Calculated properties

compound  case  functional  remark  work function of the uncoated surface [eV]
bare Al(111) substrate  ordered monolayer of the sulfonic acid C4H10O3S (R-SO3H → RSO3* + ½ H2, R = butyl), 4.15 molecules/nm², 2 per cell  r2SCAN+rVV10 on rev-vdW-DF2 geometries  not checked against measurements  4.15